Simulation summary

tetragonal GaAuTe2 (I-42d)
functional: HSE06 hybrid DFT
volume: 30 Å3/atom

beta′-MoO3 (P21/c), temperature: 900, bands: hse06, carriers: electrons, doping: 19
functional: perturbation theory (r2SCAN)
high-frequency dielectric constant ε_∞ used in the AMSET calculation: 5.5

monoclinic ScBiSr2O6 (P21/c)
functional: r2SCAN meta-GGA
K_0: 141 GPa

monoclinic Rh6VO24P5 (C2)
functional: r2SCAN meta-GGA
shear modulus G: 68 GPa
Young's modulus E: 172 GPa

orthorhombic Te2Se (P21212), temperature: 300, bands: hse06, carriers: holes, doping: 19
functional: phonons at Γ and the response to a field (r2SCAN)
total (electronic + ionic) dielectric constant passed to AMSET: 13.2
effective energy of the polar optical phonons: 6 meV

rhombohedral SnLi3Sb3Te6Se (R3)
functional: r2SCAN meta-GGA
shear modulus G: 14 GPa
Young's modulus E: 35 GPa

triclinic Cu4LiB9C12N9I5 (P1), gap: HSE06, wavelength: 589, thickness: 500
functional: an independent-particle absorption spectrum (r2SCAN+rVV10, shifted to HSE06's gap)
calculated absorption onset offset E_onset − E_g: 0.00 eV
refractive index at 589 nm: 2.14
birefringence value (Δn) at λ = 589 nm: 0.289

orthorhombic SiSF8 (Cmm2)
functional: the Bethe-Salpeter equation for an X-ray absorption spectrum (on r2SCAN's bands)
σ_abs at the first S K-edge XAS peak (BSE): 0.69 Mb

delta-MoN (P63mc)
functional: r2SCAN+rVV10, for the best-conducting or the mean polarisation
remark: above a zero of ε1 at 2.13 eV that is too damped to count
lowest plasmon excitation energy (polarization-averaged or polarized along the best-conducting direction): 13.49 eV

PbMg4GeV2O12 (I212121)
functional: r2SCAN meta-GGA
total magnetic moment per atom: 0.0 μ_B/atom

BiSe (Fm-3m)
functional: r2SCAN meta-GGA
spin polarization P of the electric current (P < 0 for minority spin): 0.00 %
ħω_p (minimum over directions): 8.70 eV
plasma frequency maximized over polarization directions: 8.70 eV
bulk resistivity times mean free path, ρ_0λ: 7.1 10⁻¹⁶ Ω m²
ρλ figure of merit along the optimum axis: 7.1 10⁻¹⁶ Ω m²
resistivity–mean free path product along the least favorable axis: 7.1 10⁻¹⁶ Ω m²

Fe2Sb2O(CO2)2F14 (P1)
functional: r2SCAN+U+rVV10
K_0: 13 GPa